{"formula": "beta-Si₃N₄", "case": "pair made of a carbon dopant on a nitrogen site and oxygen at an interstitial site, charge 0, spin 1/2, on the N site with 3 Si at a mean 1.74 Å, about Cs symmetry, nucleus: N with 3 Si at 1.72 to 1.75 Å, 2.61 Å from the atom with the most spin, mean of 2 alike", "xc": "HSE06", "¹⁴N A-tensor eigenvalue of smallest magnitude [MHz]": 0.04, "¹⁴N principal hyperfine coupling constant (middle by magnitude) [MHz]": -1.10, "largest-magnitude principal component of the nitrogen-14 hyperfine interaction [MHz]": -1.40, "core polarisation term of the ¹⁴N isotropic HFCC [MHz]": -0.30}